Computed values

Compound & System & Theory & Remark & Result \\
\hline
hexagonal GaN (P63mc) with B substituting for 6.25% of the Ga atoms (2.7×10²¹ cm⁻³) & periodic dopants in charge state q = 0, undoped lattice parameters from r2SCAN, w/o SOC & LAK on r²SCAN geometries & not checked against measurements & number of mobile carriers per dopant in the bands of the host 0.00 \\
InAs (F-43m) with Y on 1.56% of the In sites (2.8×10²⁰ cm⁻³) & periodic array of neutral dopants, at the undoped r2SCAN+rVV10 lattice, no spin-orbit coupling & TASK on r²SCAN geometries & not checked against measurements & number of mobile carriers per dopant in the bands of the host 0.00 \\
InGaZnO4 (R3m) with [S_O] = 7.7×10²⁰ cm⁻³ (1.56% of all O sites) & Ga/Zn layer-ordered crystal, charge-neutral dopants repeated periodically, Ga_1Zn_3-coordinated site of symmetry 3m, cell at the pristine-host r2SCAN lattice, spin-orbit omitted & r²SCAN & not checked against measurements; another form is close in energy, and other methods may prefer it & number of mobile carriers per dopant in the bands of the host 0.00 \\
4H-SiC (P63mc) with Se on 1.56% of the Si sites (7.6×10²⁰ cm⁻³) & periodic array of neutral dopants, site beside 4 C (quasi-cubic), at the undoped r2SCAN lattice, site symmetry 3m, no spin-orbit coupling & HSE06 on r²SCAN geometries & not checked against measurements; another form is close in energy, and other methods may prefer it; one dopant per cell can't show mixed charge states & number of mobile carriers per dopant in the bands of the host 0.00 \\
Zn2SnO4 (P4122) with W replacing 25% of the Sn atoms, i.e. 3.1×10²¹ W atoms per cm³ & periodic dopants in charge state q = 0, undoped lattice parameters from r2SCAN, w/o SOC & HSE06 on r²SCAN geometries & not checked against measurements; one dopant per cell can't show mixed charge states & number of mobile carriers per dopant in the bands of the host 0.00 \\
2H-WSe2 (P63/mmc) containing 2.0×10²¹ cm⁻³ substitutional Te_Se defects (6.25% of Se sites) & layered bulk, periodic dopants (q = 0), undoped r2SCAN+rVV10 cell, w/o SOC & HSE06 on r²SCAN+rVV10 geometries & not checked against measurements & number of mobile carriers per dopant in the bands of the host 0.00; theoretical undoped host band gap 1.496 eV; theoretical HOMO–LUMO gap of the doped supercell over the sampled k-points 1.419 eV \\
B-doped InP (F-43m, 3.1×10²⁰ cm⁻³, 1.56% of In sites substituted) & periodically arranged neutral impurities, cell dimensions from r2SCAN+rVV10 for the undoped crystal, no spin-orbit interaction & TASK on r²SCAN geometries & not checked against measurements & number of mobile carriers per dopant in the bands of the host 0.00 \\